Simulation summary

Zr5Sn3B (space group P63/mcm, #193)
functional: r2SCAN meta-GGA
resistivity times mean free path along worst axis: 46.1 ×10⁻¹⁶ Ω m²

Mg5HfIr6 (space group Cmmm, #65)
functional: r2SCAN meta-GGA
resistivity times mean free path along worst axis: 10.3 ×10⁻¹⁶ Ω m²

Y2C2Te (space group C2/c, #15)
functional: r2SCAN meta-GGA
resistivity times mean free path along worst axis: 140 ×10⁻¹⁶ Ω m²

MgZr3N (space group C2/m, #12)
functional: r2SCAN meta-GGA
resistivity times mean free path along worst axis: 36.3 ×10⁻¹⁶ Ω m²

Y2Pt6B (space group P-3m1, #164)
functional: r2SCAN meta-GGA
resistivity times mean free path along worst axis: 52.7 ×10⁻¹⁶ Ω m²

Sc2AgSn (space group P4/mmm, #123)
functional: r2SCAN meta-GGA
resistivity times mean free path along worst axis: 18.7 ×10⁻¹⁶ Ω m²

ScMg3Au12 (space group P4/mmm, #123)
functional: r2SCAN meta-GGA
resistivity times mean free path along worst axis: 15.9 ×10⁻¹⁶ Ω m²

BiPd3O6 (space group Cmmm, #65)
functional: r2SCAN meta-GGA
resistivity times mean free path along worst axis: 48.6 ×10⁻¹⁶ Ω m²

Y4Pd15Bi (space group P4/mmm, #123)
functional: r2SCAN meta-GGA
resistivity times mean free path along worst axis: 37.3 ×10⁻¹⁶ Ω m²

Y3Co7Al2 (space group R-3m)
functional: r2SCAN meta-GGA
resistivity times mean free path along worst axis: 30.2 ×10⁻¹⁶ Ω m²

Sn6TeSe3S2 (space group C2/m, #12)
functional: r2SCAN+rVV10
resistivity times mean free path along worst axis: 307 ×10⁻¹⁶ Ω m²

LaYRu2Si2 (space group P4mm, #99)
functional: r2SCAN meta-GGA
resistivity times mean free path along worst axis: 21.6 ×10⁻¹⁶ Ω m²